DFT (PBEsol) predicts that W substituting for Ta in VTaC2 [I41/amd] (1 in 8) has a density of states within about 0.4 eV of the Fermi energy of 0.507 states/eV per atom.
r2SCAN+rVV10 gives Cd substituting for Ir in LaIrGe [I41md] (1 in 10) a density of states within about 0.4 eV of the Fermi energy of 0.613 states/eV per atom.
DFT-LDA gives BaCuP [P63/mmc] a density of states within about 0.4 eV of the Fermi energy of 0.264 states/eV per atom.
DFT (PBE) predicts that a neutral tin vacancy in C15b MgCu4Sn (24-atom cell) has a density of states within about 0.4 eV of the Fermi energy of 0.327 states/eV per atom.
DFT (PBE) gives Co10AgPd3 [Pm] a density of states within about 0.4 eV of the Fermi energy of 1.051 states/eV per atom, a degree of spin polarisation around EF of -68.09 %, a max. atomic spin moment ms of 1.853 μ_B and a mixing enthalpy with respect to R-3m Co5Pd2 and R-3m Co5Ag2 of 3.364 meV/atom.
DFT-LDA predicts that neutral antisite germanium on the tin sublattice (next to 3 Ge and 1 Sn) in ordered Ge0.4Sn0.6 [C2/m] (30-atom cell) has a density of states within about 0.4 eV of the Fermi energy of 0.104 states/eV per atom.
r2SCAN meta-GGA gives LiCoSc2 [Fm-3m] a density of states within about 0.4 eV of the Fermi energy of 0.633 states/eV per atom.
DFT (PBEsol) gives neutral antisite tin on the germanium sublattice in Si3GeSn2 [P3m1] (24-atom cell) a density of states within about 0.4 eV of the Fermi energy of 0.055 states/eV per atom.
DFT (PBEsol) gives Ga substituting for Si (site 1 of 5) in GeSi5C5Sn [P3m1] (1 in 15) a density of states within about 0.4 eV of the Fermi energy of 0.105 states/eV per atom.
DFT-LDA predicts that HfMoN2 [P-6m2] has a density of states within about 0.4 eV of the Fermi energy of 0.544 states/eV per atom.
DFT (PBE) gives Nb4Si3C [Pm-3m] a density of states within about 0.4 eV of the Fermi energy of 0.591 states/eV per atom.
r2SCAN+rVV10+SOC gives ordered Zr0.75Ti0.25GeSi [C222] a density of states within about 0.4 eV of the Fermi energy of 0.323 states/eV per atom.